Crystal, Space group, Theory, Spontaneous polarisation [μC/cm²]
zinc iron sulfide (ZnFe2S4), Pmn21, "r2SCAN, at 0 K, by one route", 68.3
bismuth cobalt manganese oxide (Bi2CoMnO6), R3, "r2SCAN+U, at 0 K, by one route", 82.3
BaFe2O4, P63, "r2SCAN, at 0 K, by one route", 0.8